{"formula": "β-Si₃N₄", "sg": "P6₃/m, No. 176", "case": "rhenium on the silicon site, charge 0, spin 1/2, about Cs symmetry, nucleus: N with 2 Si at 1.69 to 1.71 Å and 1 Re at 1.92 Å, 1.92 Å from the atom with the most spin, mean of 2 alike", "xc": "PBEsol on HSE06 geometries", "isotropic ¹⁴N hyperfine coupling a [MHz]": -0.66, "axial ¹⁴N hyperfine coupling b (A∥ = a + 2b) [MHz]": 5.18, "quadrupole coupling eQVzz/h of ¹⁴N [MHz]": -1.20, "net spin on the atom (in its Voronoi cell) [electrons]": 0.108}
{"formula": "oxidative addition RuCl₂(CO)₂(g) + N₂H₄(g) → Ru(NH₂)₂Cl₂(CO)₂(g)", "xc": "PBE0-D3(BJ)//ωB97X-D3(BJ)", "remark": "the same calculation in ωB97M-V missed its lab check on transition metals' reaction enthalpies", "reaction enthalpy at 298 K [kJ/mol]": -70.5}
{"formula": "Sn cluster with 5 atoms on a free-standing MoS₂ single layer containing V_S at one in 16 top S sites", "case": "minimum-energy configuration found, non-reacted with the surface", "xc": "rev-vdW-DF2", "remark": "the same calculation in r2SCAN+rVV10 missed its lab check; each separated part has a vacancy of its own", "binding energy per atom against isolated adatoms (positive if bound) [eV]": -0.30, "energy to split into adsorbed clusters of 3 and 2 atoms [eV]": 0.40}
{"formula": "SrF₂(111) facet", "case": "reaction Sr(NH2)2* → Sr vacancy + Sr(NH2)2(g) at a top Sr atom (originally bonded to 7 F), 1.29 nm² supercell", "xc": "RPBE//r2SCAN+rVV10", "remark": "not checked against measurements", "desorption energy of the etch product [eV]": 4.27}
{"formula": "clean NiSi(010) surface (indexed in Pnma with b as the shortest axis)", "case": "N atom (in C8H24N4Ta; bonded to 2 C and Ta, and to Si of the surface) of reacted Ta(NMe2)5 (split into C8H24N4Ta (on Ni and Si) and C2H6N (on Ni and Si)), adsorbate coverage of 0.44 per nm²", "xc": "r2SCAN ΔSCF on r2SCAN+rVV10 geometries", "remark": "its lab check passed, but had no case like this; the thin slab distorts; the surface is metastable, as it has a lower form; other products may be lower", "core-level N 1s binding energy (from the Fermi level, calibrated to one measured line) [eV]": 399.72}
{"formula": "the transition state of the gas-phase ligand exchange RuF5 + GeH4 → RuHF4 + GeH3F", "case": "quartet path", "xc": "ωB97X-D3(BJ)", "Ru-F distance (breaking bond) [Å]": 1.95, "Ru-F Mayer bond order (breaking bond)": 0.55, "Ge-H distance (breaking bond) [Å]": 1.88, "Ge-H Mayer bond order (breaking bond)": 0.28, "Ru-H distance (forming bond) [Å]": 1.68, "Ru-H Mayer bond order (forming bond)": 0.63}
{"formula": "indium zinc oxide (amorphous, 1 In per 1 Zn)", "case": "O atom (bonded to 2 In and 2 Zn at 1.91 to 2.42 Å), non-defective cell, melt-quench realization 7", "xc": "r²SCAN", "remark": "such values missed their lab check; a learned potential made the glass", "quadrupole coupling C_Q of ¹⁷O [MHz]": 2.55, "field-gradient asymmetry η": 0.85}
{"formula": "hexagonal La₂O₃", "sg": "P3̄m1, No. 164", "case": "strontium–hafnium defect pair (Sr_La–Hf_La), charge +1, spin 1/2, about C1 symmetry, nucleus: La with 7 O at 2.34 to 2.80 Å, 2.8 Å from the atom with the most spin", "xc": "PBEsol on HSE06 geometries", "remark": "a lower, rearranged state exists; the isotropic part lacks core polarization", "isotropic ¹³⁹La hyperfine coupling a [MHz]": -17.6, "axial ¹³⁹La hyperfine coupling b (A∥ = a + 2b) [MHz]": -1.16}